titanium aluminide (space group P4/mmm), slip by 1/6[11-2] on the (111) plane, ε⊥ = −3% (tension positive), energies as enthalpies at the resulting constant normal stress | r²SCAN (remark: not checked against measurements) | ideal shear strength (atoms relaxed only normal to the slip plane) 6.45 GPa
cobalt monosilicide (space group P2₁3), slip along [010] on the (001) plane, interplanar spacing 1.28 Å at the slip plane | r²SCAN (remark: not checked against measurements) | ideal shear strength (atoms relaxed only normal to the slip plane) 25.19 GPa
Ga1 Ni1 (space group Pm-3m), slip by 1/2[1-11] on the (110) plane | r²SCAN (remark: not checked against measurements) | ideal shear strength (atoms relaxed only normal to the slip plane) 5.61 GPa | γ-surface energy at the full slip vector, atoms relaxed only perpendicular to the slip plane 554 mJ/m²